Calculated properties

formula; space group; case; theory; 300 K Seebeck coefficient when doped to 1e+18 carriers per cubic centimeter [μV K⁻¹]; 300 K Seebeck coefficient when doped to 1e+19 carriers per cubic centimeter [μV K⁻¹]; 300 K Seebeck coefficient when doped to 1e+20 carriers per cubic centimeter [μV K⁻¹]
ordered AgGaTe1.5Se0.5; C2; mobile electrons; HSE06+SOC; -209; -71; -23